Calculated properties

two-atom system of uncharged Na and In in free space, energies in the center-of-mass system, classical scattering by the repulsive branch of the lowest state identified | scalar-relativistic Hartree-Fock (remark: not checked against measurements) | momentum transfer cross-section σmt at a collision energy of 100 eV: 3.62 Å² | momentum transfer cross-section σmt at a collision energy of 300 eV: 2.16 Å² | momentum transfer cross-section σmt at a collision energy of 1000 eV: 1.05 Å² | momentum transfer cross-section σmt at a collision energy of 3000 eV: 0.497 Å²
amorphous Al2O3 bearing 7.2 OH groups per square nanometer, Al atom (bonded to O and 2 C, and to O of the surface) of intact adsorbed AlMe2(OiPr), adsorbate coverage of 0.90 per nm² | PBEsol ΔSCF on r2SCAN+rVV10 geometries (remark: its lab check passed, but had no case like this; one small patch, and a learned potential made the glass; the surface is metastable, as it has a lower form; a bond of the surface opens) | Al 2p3/2 relative binding energy (substrate line set to zero): -0.49 eV
the reaction SiBrI2* → SiI2* + Br* on Si-terminated hexagonal MoSi2(10-11) | r2SCAN+rVV10//rev-vdW-DF2 (remark: not checked against measurements; the surface itself rearranges) | surface reaction energy ΔE, each adsorbate in its own cell: -0.89 eV
free-standing HfO2 slab (parent phase: monoclinic P21/c, orientation: (001), cation layers: 6), pristine surface | r2SCAN+rVV10 (remark: not checked against measurements) | mean d(M–O_2c) at the surface: 2.03 Å | average Bader charge of 2-fold coordinated surface O: -1.28 e | mean d(M–O_3c) at the surface: 2.04 Å | average Bader charge of 3-fold coordinated surface O: -1.27 e | mean d(M–O_4c) at the surface: 2.23 Å | average Bader charge of 4-fold coordinated surface O: -1.36 e
cleavage of the germanium–hydrogen bond by aqueous F⁻ in germanium modeled as a Ge(GeH3)3–H cluster, direct mechanism with no adduct intermediate, 3 additional explicit waters, etchant concentration 1 mol/L | ωB97M-V/SMD//B3LYP-D4 (remark: this method missed its lab check; ωB97M-V's barriers for Ge and SiGe are far above those from measured etch rates) | ΔE‡_elec(gas) contribution to ΔG‡ (25 °C): 65.1 kJ/mol | continuum solvation term of the activation Gibbs energy ΔG‡ at 25 °C: 59.2 kJ/mol | zero-point correction to the Gibbs free energy barrier at 25 °C: -3.3 kJ/mol | thermal enthalpy correction to ΔG‡ (excluding ZPE) at 25 °C: -0.7 kJ/mol | entropy correction (-TΔS) to the Gibbs activation energy at 25 °C: 57.9 kJ/mol
gas-phase dissociation InCl2(NHtBu)⁻ → InCl2 + NHtBu⁻ | ωB97M-V//ωB97X-D3(BJ) (remark: not checked against measurements) | energy of dissociation at 0 K: 3.78 eV
imidazole adsorbed on Ru(0001), with a full layer of H in fcc hollows, coverage 0.99 per nm², intact | r2SCAN+rVV10 (remark: not checked against measurements) | E_ads (negative for stable adsorption): -0.53 eV
bare (111) face of copper, Si2Cl6 adsorbed, supercell area of 0.88 nm² | RPBE//r2SCAN+rVV10 (remark: not checked against measurements; a lower, reacted state exists) | adsorption energy of the intact molecule, negative when bound: 0.62 eV
Ni(tmeda)Cl2 adsorbed on Ni(111), tmeda: tetramethylethylenediamine | r2SCAN+rVV10//rev-vdW-DF2 (remark: the same calculation in rev-vdW-DF2 missed its lab check on binding energies; may be bound too weakly, as this method favours another spin; some starts fell apart, so it may be short-lived) | ΔG_ads (harmonic approximation, 200 °C, 10 Pa): -1.12 eV | ΔG_ads (harmonic approximation, 300 °C, 10 Pa): -0.86 eV | ΔG_ads (harmonic approximation, 400 °C, 10 Pa): -0.61 eV
unimolecular decomposition C2F3⁻ → F⁻ + CF2C in vacuum, parent molecule: trifluorovinyl radical | ωB97M-V//ωB97X-D3(BJ) (remark: not checked against measurements) | energy of dissociation at 0 K: 3.50 eV
a-InGaZnO (In:Ga:Zn = 2:1:1) with one O atom replaced by F, O site, originally CN = 4 with r(Zn–O) = 1.99, 2.02 Å and r(In–O) = 2.15, 2.17 Å | HISS (remark: a learned potential made the glass; not checked against measurements; one site in one model) | O vacancy filling energy relative to ½F2 (q = 0 empty, q = +1 filled, EF at the CBM, negative if exothermic): -4.75 eV | O vacancy filling energy relative to ½F2 (q = +2 empty, q = +1 filled, EF at the CBM, negative if exothermic): -6.06 eV
Si0.5Ge0.5(100)-(2×1), with one H on each dimer atom, then modified (H replaced by F: 3.3 per nm²), recoil ejection of SiF from the surface, T = 0 K, supercell area 1.22 nm², one trajectory following a 7.502 eV outward normal recoil of the whole SiF species, with its Si atom 1.52 Å deeper than the topmost atom and 3 Si–Ge bonds to the surface | r2SCAN molecular dynamics | out-of-plane translational kinetic energy of the SiF group at time 10.3 fs: 6.42 eV | out-of-plane translational kinetic energy of the SiF group at time 20.8 fs: 4.46 eV | out-of-plane translational kinetic energy of the SiF group at time 32.8 fs: 3.00 eV | out-of-plane translational kinetic energy of the SiF group at time 47.8 fs: 2.33 eV | out-of-plane translational kinetic energy of the SiF group at time 65.8 fs: 1.83 eV | out-of-plane translational kinetic energy of the SiF group at time 85.3 fs: 1.34 eV
Si(110) surface with each topmost Si atom bonded to one F atom, etch step (*Si)(*SiF)2SiF + H2O(g) + H2O(g) → (*Si)(*SiF)2Si(OH) + HF(g) + H2O(g) (H2O replacing F, with a second H2O as the proton's relay), in-plane cell area of 1.25 nm² | r2SCAN+rVV10 | length of the new silicon–oxygen bond in the reaction product: 1.64 Å
Si32C16O48H32 model of organosilicate glass (SiCOH) in which one bridge in four is CH2, reaction Si-O + HCl → Si-Cl + H-O of one molecule with one Si-O bond, one site picked for a low-lying TS, d(Si–O) = 1.63 Å, ∠Si–O–Si = 134°, attacked Si bound to 2 O + 2 C, leaving O to 2 Si | PBE0-D3(BJ) on r2SCAN+rVV10 geometries (remark: the glass is a bond-switching model) | calculated Γ-point band gap of the cell before the molecule is introduced: 7.13 eV | calculated band gap Eg of the simulation cell (Γ point, pre-reactive complex): 7.21 eV
AlClI3* dissociation to AlClI2* + I* on the CoAl(110) surface exposing both Al and Co | r2SCAN+rVV10//rev-vdW-DF2 (remark: the same calculation in rev-vdW-DF2 missed its lab check; the saddle is mainly another motion than the bond's breaking; the slab's lower magnetic state isn't used) | activation energy from the adsorbed reactant: 0.07 eV
diffusion of the Si self-interstitial along the coincidence interface of B20 CoSi(001) with Ta-terminated WC-type TaN(0001), matched at 8:21 surface cells, rotated by 0°, TaN strained by -0.5% and -1.5% | PBEsol (remark: the same calculation in r2SCAN missed its lab check; an idealized interface; not relaxed in its magnetic state; the defect's lowest form includes an antisite, and might come apart; the interface was relaxed in a higher electronic state) | energy of the defect at the boundary minus that of the same defect in bulk CoSi: -4.44 eV
clean InN(10-10) surface, reaction Be (adatom) + In (top layer) → Be (top layer) + In (adatom) (incorporation of an adatom), surface supercell of 1.61 nm² | r2SCAN+rVV10 (remark: a carrier lies partly on the slab's underside) | Bader charge of the Be atom (as an adatom): 1.65 e | Bader charge of the Be atom (in the top layer): 1.72 e
the aqueous cleavage of the Si-O bond of Si(OH)3-OSiH3 (a cluster model of SiO2) by HF with HCl, 3 further explicit waters, etchant at 1 mol/L, its parts already together, associative path | ωB97M-V/SMD//B3LYP-D4 (remark: this method missed its lab check) | reactant complex (RC) electronic energy relative to infinitely separated reactants: -52.1 kJ/mol | electronic energy change from the isolated reactants to the first TS (silicon–fluorine bond formation and hydrogen transfer): -19.5 kJ/mol | ΔE_elec of the first intermediate (adduct) vs. separated reactants: -38.7 kJ/mol | electronic energy ΔE of the second TS (transfer of H) measured from the separated reactants: -41.8 kJ/mol | Eel(INT2, adduct) − Eel(separated reactants): -49.2 kJ/mol | third-step (Si–O bond scission) transition-state electronic energy relative to the reactants at infinite separation: -46.0 kJ/mol
SiClI3 on δ-Ni2Si(100), Ni-terminated, in the b < a < c axis setting | rev-vdW-DF2 (remark: some starts fell apart, so it may be short-lived) | shortest interfacial I–Ni bond, adsorbate I to surface Ni: 2.50 Å | Cl–Si bond distance in the adsorbate: 2.07 Å | r_max(Si–I), adsorbate-internal bonds: 2.54 Å
gas-phase dissociation WCp2⁺ → WCp + Cp⁺ | ωB97M-V//ωB97X-D3(BJ) (remark: not checked against measurements; a ground state's spin is unsure; a structure keeps a stray imaginary mode) | energy of dissociation at 0 K: 8.64 eV
Al-terminated θ-CuAl2(001) with one Cu atom 1.0 Å below the surface replaced by Zr, off-site relaxation of Zr | RPBE on rescaled rev-vdW-DF2 geometries (remark: the same calculation in rev-vdW-DF2 missed its lab check on pure metals; a whole plane shifted sideways, so it may depend on the slab's size) | substitution energy of Zr for Cu relative to bulk Zr and bulk Cu: 0.41 eV
bulk SiGe (F-43m) in which 3.12% of the germanium sites are occupied by aluminum (impurity density 7.3×10²⁰ cm⁻³), atomically ordered alloy, neutral dopants on a regular lattice, r2SCAN cell of the dopant-free crystal, SOC off | HSE06 on r2SCAN geometries (remark: not checked against measurements) | valence-band shift ΔEv relative to the undoped crystal, aligned at the host cores: 0.117 eV | valence-band-edge spectral weight after doping: 97 % | projection of the VBM state onto Al: 2.1 % | dopant-induced CB edge shift (host-core reference): 0.046 eV | unfolded spectral weight of the conduction band minimum: 99 % | CBM weight on Al: 0.7 %
gas-phase reaction SiCl3(OSiH3) → SiCl2(OSiH3) + Cl | a collision-limit estimate on PBE0-D3(BJ) (remark: not checked against measurements) | upper-limit estimate of log10(k∞ / s⁻¹) at T = 200 °C: -32.8 | upper-limit estimate of log10(k∞ / s⁻¹) at T = 300 °C: -24.1 | upper-limit estimate of log10(k∞ / s⁻¹) at T = 400 °C: -17.9
SiHMe3 adsorbed on Ir(111), with a quarter layer of O in fcc hollows (2×2), coverage 0.98 per nm², reacted: split into SiC3H9 (on O) and H (on O), 1 Si-H bond opened | vdW-DF2 (remark: not checked against measurements; other products may be lower) | reaction energy for chemisorption from the gas, with reaction at the surface (negative = exothermic): -1.85 eV